PBEsol predicts that a sheet of MnPS3 (on the lattice of MnPSe3) has a magnetic moment of 1.00 Bohr magnetons per atom.
HSE03 predicts that a two-dimensional crystal of ordered InSe₀.₅S₀.₅ (+1% biaxial strain in its plane) has a calculated E_gap of 2.01 eV.